According to ωB97M-V/SMD//B3LYP-D4, the 2nd TS for Si-Ge cleavage with OH⁻(aq) as the etching species and the SiH2(GeH3)-GeH3 cluster standing in for SiGe (2 further explicit waters, etchant at 1 mol/L, associative path; at this point: Si-Ge breaks) has a WBI(Si–Ge_leaving) of 0.43, an intrinsic atomic orbital partial charge on the central silicon atom of 0.74 e and an IAO charge q(Ge) of the leaving atom of -0.18 e.